{"formula": "GeSi15", "sg": "Amm2", "case": "-2.4% biaxial strain in the (010) plane, other dimensions held", "xc": "GFN1-xTB (tight binding)", "strain energy Es [meV atom⁻¹]": 17.39, "mean in-plane stress σ∥ (positive = tensile) [GPa]": -5.565}
{"formula": "SnGeO2", "sg": "P4/nmm", "case": "-1.5% biaxial strain in the (001) plane", "xc": "r2SCAN+rVV10", "strain energy Es [meV atom⁻¹]": 5.496, "mean in-plane stress σ∥ (positive = tensile) [GPa]": -3.641}
{"formula": "G-phase Zr₆Co₇Al₁₆", "case": "+1% uniaxial strain along [001]", "xc": "EAM (force field)", "strain energy Es [meV atom⁻¹]": 0.152, "longitudinal stress in uniaxial tension (+) or compression (−) [GPa]": 0.327}
{"formula": "4H-SiC", "sg": "#186", "case": "+1.6% uniaxial strain along [1-100]", "xc": "DFT (PBEsol)", "strain energy Es [meV atom⁻¹]": 3.801, "longitudinal stress in uniaxial tension (+) or compression (−) [GPa]": 7.330}
{"formula": "ScGa2AlO6", "sg": "R3", "case": "-3% biaxial strain in the (0001) plane", "xc": "DFT (PBEsol)", "strain energy Es [meV atom⁻¹]": 27.14, "mean in-plane stress σ∥ (positive = tensile) [GPa]": -14.84}
{"formula": "PbGeSi₁₄", "sg": "#111", "case": "-0.8% uniaxial strain along [001]", "xc": "GFN1-xTB (tight binding)", "strain energy Es [meV atom⁻¹]": 0.362, "longitudinal stress in uniaxial tension (+) or compression (−) [GPa]": -0.613}
{"formula": "RuCo₂Ni₂Si₁₀ (ruthenium cobalt nickel silicide)", "sg": "#166", "case": "+2% biaxial strain in the (0001) plane, other dimensions held", "xc": "SevenNet-l3i5 (machine-learned potential)", "strain energy Es [meV atom⁻¹]": 10.63, "mean in-plane stress σ∥ (positive = tensile) [GPa]": 5.953}
{"formula": "ordered W₀.₅Mo₀.₅Se₁.₇₅Te₀.₂₅", "sg": "#6", "case": "-1% biaxial strain in the (001) plane", "xc": "PBE+D3(BJ)", "strain energy Es [meV atom⁻¹]": 2.914, "mean in-plane stress σ∥ (positive = tensile) [GPa]": -2.230}
{"formula": "V3As2Se3", "sg": "P-62m", "case": "+1.5% shear strain between [0001] and [1-100]", "xc": "PET-OMat-S (machine-learned potential)", "remark": "not the ground state", "strain energy Es [meV atom⁻¹]": 0.183, "shear stress σs [GPa]": 0.192}
{"formula": "Lu₂Si₂O₇", "sg": "#227", "case": "+0.5% uniaxial strain along [110]", "xc": "r2SCAN meta-GGA", "strain energy Es [meV atom⁻¹]": 0.220, "longitudinal stress in uniaxial tension (+) or compression (−) [GPa]": 1.856}
{"formula": "Ta₂Si₃C₅", "sg": "#156", "case": "+0.75% uniaxial strain along [0001]", "xc": "MACE-MPA-0 (machine-learned potential)", "strain energy Es [meV atom⁻¹]": 0.606, "longitudinal stress in uniaxial tension (+) or compression (−) [GPa]": 2.187}
{"formula": "Mo3SnS8", "sg": "Pmm2", "case": "-1.2% biaxial strain in the (010) plane", "xc": "PBE+D3(BJ)", "strain energy Es [meV atom⁻¹]": 3.885, "mean in-plane stress σ∥ (positive = tensile) [GPa]": -2.722}
{"formula": "LaScTa₂O₈ (lanthanum scandium tantalum oxide)", "sg": "#8", "case": "+0.75% uniaxial strain along [001]", "xc": "DFT (PBEsol)", "strain energy Es [meV atom⁻¹]": 0.224, "longitudinal stress in uniaxial tension (+) or compression (−) [GPa]": 0.948}
{"formula": "RuNbO₄ (ruthenium niobium oxide)", "sg": "#65", "case": "+0.8% uniaxial strain along [100]", "xc": "MACE-MPA-0 (machine-learned potential)", "strain energy Es [meV atom⁻¹]": 0.582, "longitudinal stress in uniaxial tension (+) or compression (−) [GPa]": 2.006}
{"formula": "DyFeCo₄ intermetallic", "sg": "#187", "case": "+1% biaxial strain in the (0001) plane, other dimensions held", "xc": "SevenNet-l3i5 (machine-learned potential)", "strain energy Es [meV atom⁻¹]": 2.399, "mean in-plane stress σ∥ (positive = tensile) [GPa]": 2.721}
{"formula": "alpha-Ta₂C", "case": "+1.2% biaxial strain in the (0001) plane", "xc": "DFT (PBE)", "remark": "doubtful: it includes the strain energy of another functional's geometry", "strain energy Es [meV atom⁻¹]": -2.606}